Calculated properties

## CsGeSeS2 (P1)
r²SCAN+D3(BJ)-ATM results
remark: doubtful: it includes the strain energy of another functional's geometry
E_form: -0.8 eV atom⁻¹

## LiCuIn2Se4 (I-42m)
PET-OMat-S (machine-learned potential) results
elastic constant C44: 24.55 GPa
maximum zone-centre vibrational frequency of the computational cell: 340.7 cm-1
ν (Hill average): 0.309
polycrystalline P-wave velocity: 3.645 km s⁻¹
transverse acoustic velocity v_T in polycrystalline form: 1.917 km s⁻¹
Debye characteristic temperature from elastic data: 215.3 K

## TiMnRhGe (F-43m), +1.6% biaxial strain in the (001) plane, other dimensions held
DFT (LDA) results
E(ε) − E(0): 10.81 meV atom⁻¹
mean in-plane normal stress in the tension-positive convention: 8.300 GPa

## Na2PH (I4mm)
hybrid DFT (HSE06) results
theoretical minimum direct band gap: 2.231 eV

## α-Pt2Si
DFT (r2SCAN) results
electronic DOS in a window of about ±0.2 eV centered on the Fermi energy: 0.320 states/eV per atom
mean Fermi speed: 8.283 10⁵ m/s

## La2Ru3Mn (R-3m)
DFT (r2SCAN) results
volume: 19 Å³ per atom

## Nb2InC (R3m)
hybrid DFT (HSE06) results
volume: 16 Å³ per atom

## KLi2Sb (Fm-3m)
GW (G0W0@PBE) results
theoretical band gap E_g: 2.3 eV

## Cu2CdSiSTe2Se (Cm), +3.6% shear strain between [100] and [010]
GW (G0W0@HSE06) results
theoretical minimum direct band gap: 1.273 eV

## Hf2Rh6C (Fm-3m)
DFT (r2SCAN) results
electronic DOS in a window of about ±0.2 eV centered on the Fermi energy: 0.653 states/eV per atom

## CsLuO2 (P63/mmc)
DFT (LDA) results
volume: 17 Å³ per atom

## BaSrTi2N4 (I-4)
DFT (r2SCAN) results
volume: 16 Å³ per atom